* K₂WCl₆ in Fm-3m: HSE06+D3(BJ) calculated band gap 0.00 eV
* GaAlAsSb in P3m1, at 0.5 GPa: rSCAN calculated band gap 0.68 eV
* ordered Mg₀.₂₅Cd₀.₇₅Se in Amm2, uniaxially strained by +1.5% along [100]: HSE06@PBE calculated band gap 1.64 eV
* AuTe₂Cl in Cmcm, +1% [100] uniaxial strain, lateral dimensions fixed: DFT (PBE) calculated band gap 0.00 eV